Computed values

crystal	symmetry	case	method	remark	result
Si (silicon)	-	C-Ga pair (C_i–Ga_Si), charge -1, Cs symmetry, local vibrational mode: the 2nd highest of 3	r²SCAN	-	fractional contribution of the defect's carbon atom to the kinetic energy of the mode 0.71; fractional contribution to the mode kinetic energy from a Si neighbour 1.75 Å away from the C of the defect 0.20; fractional contribution to the mode kinetic energy from a Si neighbour 1.81 Å away from the C of the defect 0.06; fractional contribution to the mode kinetic energy from a Si neighbour 1.78 Å away from the C of the defect 0.02; angle of the mode eigenvector to a ⟨111⟩ axis at the defect's carbon atom 24 °
β-Ga2O3	C2/m	C on O's site next to Zn on Ga's site, charge +3, at a 4-fold site of Ga and a 3-fold site of O, C1 symmetry, local vibrational mode: the 2nd highest of 3	r²SCAN	-	fractional contribution of the defect's carbon atom to the kinetic energy of the mode 0.72; fractional contribution to the kinetic energy of the mode from one oxygen atom located 1.29 Å from the defect carbon 0.14; fractional contribution to the kinetic energy of the mode from one oxygen atom located 1.31 Å from the defect carbon 0.11
baddeleyite-type hafnium oxide	-	Sr-N pair (Sr_Hf–N_O), charge +2, at a 3-fold site of O, C1 symmetry, local vibrational mode: the highest of 2, mainly a stretch of O-N	r²SCAN	-	fractional contribution of the defect's nitrogen atom to the kinetic energy of the mode 0.61; fractional contribution to the kinetic energy of the mode from one oxygen atom located 1.34 Å from the defect nitrogen 0.32; fractional contribution to the kinetic energy of the mode from one oxygen atom located 1.40 Å from the defect nitrogen 0.07
wurtzite GaN	P63mc	interstitial N next to interstitial N, charge +2, Cs symmetry, local vibrational mode: the 5th highest of 8 found about its light atoms, in a phonon gap	r²SCAN	the defect has a further local mode, which wasn't calculated	squared amplitude of the normalized mass-weighted eigenvector on one N atom at a distance of 1.34 Å from the defect N 0.27; squared amplitude of the normalized mass-weighted eigenvector on one N atom at a distance of 1.36 Å from the defect N 0.26; fractional contribution to the mode kinetic energy from a Ga neighbour 1.90 Å away from the N of the defect 0.09; KE(N)/KE(mode) for one of the defect's two N atoms 0.07; squared amplitude of the normalized mass-weighted eigenvector on a N atom close to the defect 0.07; proportion of the vibrational mode's kinetic energy carried by the other atom of the defect's N pair 0.07
4H-silicon carbide	-	Si-C pair (Si_C–C_Si), 4H polytype, charge 0, Cs symmetry, local vibrational mode: the 2nd highest of 4, mostly of atoms other than the defect's C and Si, in a phonon gap	r²SCAN	-	fraction of the mode's kinetic energy on one C atom 1.65 Å from the defect C atom 0.37; fraction of the mode's kinetic energy on one C atom 1.66 Å from the defect C atom 0.22; fraction of the mode's kinetic energy on one C atom 1.67 Å from the defect C atom 0.04; fractional contribution of the defect's carbon atom to the kinetic energy of the mode 0.03
α-quartz silica	-	H-N pair (H_i–N_O), charge 0, C1 symmetry, local vibrational mode: the highest of 3, mainly a stretch of N-H	r²SCAN	-	fractional contribution of the defect's hydrogen atom to the kinetic energy of the mode 0.94; fractional contribution of the defect's nitrogen atom to the kinetic energy of the mode 0.06; angle of the mode eigenvector to the crystallographic c axis at the defect's hydrogen atom 84 °
β-silicon nitride	-	interstitial C (C_i), charge +4, Cs symmetry, local vibrational mode: the highest of 2, mainly a stretch of N-C	r²SCAN	-	fractional contribution of the defect's carbon atom to the kinetic energy of the mode 0.66; fractional contribution to the kinetic energy of the mode from one nitrogen atom located 1.33 Å from the defect carbon 0.25; fractional contribution to the mode's kinetic energy from the larger contributor of 2 nitrogen atoms 1.38 Å from the defect's carbon 0.02; fraction of the mode's kinetic energy on an N atom 1.38 Å from the defect's C (smaller fraction of 2 such atoms) 0.02; angle of the mode eigenvector to the crystallographic c axis at the defect's carbon atom 90 °
ZnO (zinc oxide)	-	H-Mg pair (H_i–Mg_Zn), charge +1, Cs symmetry, local vibrational mode: the highest of 7 found about its light atoms, mainly a stretch of O-H	r²SCAN	-	fractional contribution of the defect's hydrogen atom to the kinetic energy of the mode 0.94; fractional contribution to the kinetic energy of the mode from one oxygen atom located 0.97 Å from the defect hydrogen 0.06; angle of the mode eigenvector to the crystallographic c axis at the defect's hydrogen atom 14 °
c-indium oxide	-	vacancy-N pair (V_In–N_O), charge +4, C1 symmetry, local vibrational mode: the highest of 6 found about its light atoms	r²SCAN	further local modes may be missing	fractional contribution of the defect's nitrogen atom to the kinetic energy of the mode 0.71; fractional contribution to the kinetic energy of the mode from one oxygen atom located 1.23 Å from the defect nitrogen 0.17; fractional contribution to the kinetic energy of the mode from one oxygen atom located 1.24 Å from the defect nitrogen 0.12; angle of the mode eigenvector to a ⟨110⟩ axis at the defect's nitrogen atom 11 °
InP (indium phosphide)	-	H-Be pair (H_i–Be_In), charge 0, C3v symmetry, local vibrational mode: the 6th highest of 7 found about its light atoms, 2-fold degenerate, in a phonon gap	r²SCAN	further local modes may be missing	fraction of the mode's kinetic energy on a P atom 2.17 Å from the defect's Be atom (largest fraction among 3 such atoms) 0.21; squared amplitude of the normalized mass-weighted eigenvector on a P atom 2.17 Å from the defect Be, 2nd largest of 3 such values 0.20; 3rd largest fractional contribution to the mode kinetic energy among the 3 P neighbors 2.17 Å away from the Be of the defect 0.20; fractional contribution of the defect's beryllium atom to the kinetic energy of the mode 0.12
InGaZnO4 (IGZO)	P2/m, #10	N on the O site (N_O), Ga and Zn ordered in rows, charge -1, Cs symmetry, local vibrational mode: the 2nd highest of 2	r²SCAN	may lie within the host's longitudinal optical band	fractional contribution of the defect's nitrogen atom to the kinetic energy of the mode 0.31; fraction of the mode's kinetic energy on a nearby O atom (larger contribution of 2 such atoms) 0.18; mode kinetic energy fraction on the smaller contributor of 2 nearby O atoms 0.17
AlN (aluminum nitride)	-	H-O pair (H_i–O_N), charge 0, Cs symmetry, local vibrational mode: the highest of 3	r²SCAN	-	fractional contribution of the defect's hydrogen atom to the kinetic energy of the mode 0.98; angle of the mode eigenvector to the crystallographic c axis at the defect's hydrogen atom 90 °
h-BN	P63/mmc	C on B's site next to interstitial H, at the measured lattice, charge 0, C3v symmetry, local vibrational mode: the only one, mainly a stretch of C-H	r²SCAN	-	fractional contribution of the defect's hydrogen atom to the kinetic energy of the mode 0.93; fractional contribution of the defect's carbon atom to the kinetic energy of the mode 0.07; angle of the mode eigenvector to the crystallographic c axis at the defect's hydrogen atom 0 °
cubic Y2O3	Ia-3	Hf on Y's site next to N on O's site, charge +1, C1 symmetry, local vibrational mode: the only one, mainly a stretch of Hf-N	r²SCAN	may lie within the host's longitudinal optical band	fractional contribution of the defect's nitrogen atom to the kinetic energy of the mode 0.40; fractional contribution to the kinetic energy of the mode from one oxygen atom located 2.76 Å from the defect nitrogen 0.15; mode kinetic energy fraction on the top contributor of 3 nearby O atoms 0.11; fractional contribution of a nearby oxygen atom to the kinetic energy of the mode (2nd highest of 3 such contributions) 0.11; modal KE fraction (nearby O, 3rd highest value of 3) 0.07; fractional contribution to the kinetic energy of the mode from one oxygen atom located 2.77 Å from the defect nitrogen 0.07
zincblende Si0.5Ge0.5	F-43m, #216	native Si interstitial (Si_i), an ordered alloy, charge 0, C1 symmetry, local vibrational mode: the highest of 4	r²SCAN	-	fractional contribution of the defect's silicon atom to the kinetic energy of the mode 0.49; fraction of the mode's kinetic energy on one Si atom 2.35 Å from the defect Si (larger fraction of 2 such atoms) 0.30; mode KE fraction on a Si neighbor at 2.35 Å from the defect Si (lower value of 2 such neighbors) 0.15; angle of the mode eigenvector to a ⟨110⟩ axis at the defect's silicon atom 13 °
2H-tungsten diselenide	-	O on the Se site (O_Se), 2H polytype, at the measured lattice, charge 0, C3v symmetry, local vibrational mode: the highest of 3	r²SCAN	-	fractional contribution of the defect's oxygen atom to the kinetic energy of the mode 0.94; angle of the mode eigenvector to the crystallographic c axis at the defect's oxygen atom 1 °
zincblende zinc sulfide	F-43m, #216	H-Na pair (H_i–Na_Zn), charge 0, C3v symmetry, local vibrational mode: the 7th highest of 8, mostly of atoms other than the defect's H and Na, in a phonon gap	r²SCAN	-	highest single-atom kinetic energy fraction of the mode among 3 S neighbors at 2.53 Å from the defect Na atom 0.18; KE(S)/KE(mode) for S at 2.53 Å from defect Na (2nd highest ratio of 3 such atoms) 0.17; fractional contribution to the mode's kinetic energy from the 3rd largest contributor of 3 sulfur atoms 2.53 Å from the defect's sodium 0.17; fractional contribution of the defect's sodium atom to the kinetic energy of the mode 0.08; fraction of the mode's kinetic energy on a Zn atom 2.81 Å from the defect's Na atom (largest fraction among 3 such atoms) 0.07; squared amplitude of the normalized mass-weighted eigenvector on a Zn atom 2.81 Å from the defect Na, 2nd largest of 3 such values 0.07
zinc-blende GaAs	F-43m	interstitial H, charge +1, C3v symmetry, local vibrational mode: the 2nd highest of 2, a bend or wag of H across its bonds to As and Ga, 2-fold degenerate	r²SCAN	less sure, as it changed much in a smaller cell	fractional contribution of the defect's hydrogen atom to the kinetic energy of the mode 0.82; fractional contribution to the kinetic energy of the mode from one arsenic atom located 1.53 Å from the defect hydrogen 0.05; fractional contribution to the mode kinetic energy from a Ga neighbour 1.84 Å away from the H of the defect 0.03
sapphire (alumina)	-	Zr-C pair (Zr_Al–C_O), charge -1, C1 symmetry, local vibrational mode: the highest of 2	r²SCAN	-	fractional contribution of the defect's carbon atom to the kinetic energy of the mode 0.84; fractional contribution to the kinetic energy of the mode from one aluminum atom located 1.86 Å from the defect carbon 0.06; angle of the mode eigenvector to the crystallographic c axis at the defect's carbon atom 43 °
ordered Hf0.5Zr0.5O2	Pc, #7	interstitial H (H_i), polar orthorhombic phase, Hf and Zr in alternate (001) planes, charge -1, C1 symmetry, local vibrational mode: the highest of 3	r²SCAN	-	fractional contribution of the defect's hydrogen atom to the kinetic energy of the mode 0.98
monoclinic zirconia	-	H-N pair (H_i–N_O), charge +2, at a 3-fold site of O, C1 symmetry, local vibrational mode: the 3rd highest of 3, mainly a stretch of O-N	r²SCAN	-	fractional contribution of the defect's nitrogen atom to the kinetic energy of the mode 0.51; fractional contribution to the kinetic energy of the mode from one oxygen atom located 1.48 Å from the defect nitrogen 0.42; fractional contribution of the defect's hydrogen atom to the kinetic energy of the mode 0.04
CuAu-I ordered In0.5Ga0.5As	P-4m2, #115	H-Si pair (H_i–Si_Ga), In and Ga in alternate (001) planes (the real alloy is mostly random), charge 0, Cs symmetry, local vibrational mode: the 4th highest of 5	r²SCAN	-	fractional contribution of the defect's silicon atom to the kinetic energy of the mode 0.81; fractional contribution to the kinetic energy of the mode from one arsenic atom located 2.39 Å from the defect silicon 0.13; fractional contribution to the mode's kinetic energy from the larger contributor of 2 arsenic atoms 2.41 Å from the defect's silicon 0.02; fraction of the mode's kinetic energy on an As atom 2.41 Å from the defect's Si (smaller fraction of 2 such atoms) 0.02; angle of the mode eigenvector to the crystallographic c axis at the defect's silicon atom 36 °